When AgCu₂Pt (space group I-4m2) is calculated with r²SCAN+SOC (remark: doubtful), the mean Fermi velocity is 7.527 10⁵ m/s.
When La₂CoSn (space group R3m) is calculated with r²SCAN+rVV10, the mean Fermi velocity is 2.460 10⁵ m/s.
We ran r2SCAN on CdNbPt₂ (space group P4/mmm) (remark: doubtful) and found that its mean Fermi velocity is 6.500 10⁵ m/s.
We ran optB86b-vdW on Au₂TiAl (space group P4/mmm) (remark: doubtful) and found that its mean Fermi velocity is 4.643 10⁵ m/s.
When Y₂NiIn (space group P4/mmm) is calculated with LDA (remark: doubtful), the mean Fermi velocity is 4.104 10⁵ m/s.
When TaMoW2 (space group Fm-3m) (on the lattice of TaNbW2) is calculated with r2SCAN (remark: doubtful), the mean Fermi velocity is 8.039 10⁵ m/s.
When VNi3 (space group I4/mmm) (on the lattice of TaNi3) is calculated with r2SCAN, the mean Fermi velocity is 2.628 10⁵ m/s, the largest spin moment on one atom is 0.000 μB, the Drude plasma energy (mean over directions) is 3.610 eV, the Drude plasma energy (in the basal plane) is 3.624 eV, the Drude plasma energy (along c) is 3.582 eV and the resistivity times mean free path, ρλ (mean over directions) is 13.12 10⁻¹⁶ Ω m².
When PtAg₃ (space group Pm-3m) is calculated with vdW-DF2, the mean Fermi velocity is 8.917 10⁵ m/s.
When Nb₂MoZn (space group P4/mmm) is calculated with PBEsol (remark: doubtful), the mean Fermi velocity is 4.023 10⁵ m/s.
We ran SG4 on MoCu₃ (space group Pmmm) and found that its mean Fermi velocity is 3.759 10⁵ m/s.
When Pd₂AgZn (space group P4/mmm) (cell parameters taken from Au₂AgZn) is calculated with AM05 (remark: doubtful), the mean Fermi velocity is 9.339 10⁵ m/s.
When BaMg₃ (space group Pmmm) is calculated with r2SCAN (remark: doubtful), the mean Fermi velocity is 5.058 10⁵ m/s.
When MgCuAl (space group I4mm) (on the lattice of MgZnAl) is calculated with MS-B86bl (remark: doubtful), the mean Fermi velocity is 9.847 10⁵ m/s.
We ran N12 on BiTe₃ (space group P4/mmm) and found that its mean Fermi velocity is 11.29 10⁵ m/s.
When RbSi (space group P3m1) is calculated with HSE06+D3(BJ) (remark: doubtful), the mean Fermi velocity is 4.684 10⁵ m/s.
We ran r²SCAN-L on AgAl (space group I4₁/amd) (cell parameters taken from AgIn) (remark: doubtful) and found that its mean Fermi velocity is 9.732 10⁵ m/s.